DFT results

At the DFT-r2SCAN level, the (110) surface of LaN (I4mm) shows a surface energy γ of 0.65 J m-2. According to derived from HSE06, and from the study of self-trapping (r2SCAN, with the carrier's self-interaction removed), with any spin-orbit correction, SrN₂O₆ (Pa3̄, no. 205) has a calculated band gap (including any spin-orbit correction) minus the self-trapped electron level depth of 2.20 eV. At the DFT-r2SCAN level, Nb5GaC2 (Immm) shows a net spin moment of 0.00 Bohr magnetons per atom. At the DFT-r2SCAN level, Ga₂Ag₄Ba (I4/mmm, no. 139) shows a V/N of 20.8 Å³ per atom. At the r2SCAN+rVV10 level, Zn₃CdTe₄ (P4̄3m, no. 215) shows an elongation of the equilibrium morphology of 1, a Wulff shape flatness of 1, a weighted surface energy of the Wulff shape of 0.417 J m-2, a formation energy of a 5-nanometer particle of -0.418 eV/atom and an ECS sphericity of 0.92. According to r2SCAN+rVV10, MgAg₂SiTe₄ (I4̄, no. 82) has a formation energy per atom of -0.30 eV/atom. According to DFT-r2SCAN, the (110) surface of Pd2AgBi (Fm-3m) has a surface energy γ of 0.82 J m-2. According to r2SCAN+rVV10, HgRb₂Se₂ (Pbam, no. 55) has a density of 4.95 g cm⁻³, a formation energy ΔEcp relative to the most competing phases of -36 meV atom⁻¹ and a cohesive energy per atom of 2.56 eV/atom. At the DFT-r2SCAN level, the Ag₄TeSe₅ (111) surface (P1, no. 1) shows a surface energy γ of 0.23 J m-2. At the DFT-r2SCAN level, GaNi₅Fe₂ (Fmmm, no. 69) shows a transport spin polarization (negative if minority spins dominate) of 61 %, a minimum plasma frequency over all directions of 4.87 eV, a largest principal value of the plasma frequency tensor of 5.74 eV, a ρλ product of 9.9 10⁻¹⁶ Ω m², a resistivity times electron mean free path along the axis where the product is smallest of 8.2 10⁻¹⁶ Ω m² and a worst-axis ρλ product of 13.0 10⁻¹⁶ Ω m². According to DFT-r2SCAN, the Al₂Ca₃O₆ (11̄1) surface (P1, no. 1) has a surface energy γ of 0.88 J m-2. At the r2SCAN+rVV10 level, Bi₃PbIn₄ (I4/mcm, no. 140) shows a formation energy per atom of 0.02 eV/atom.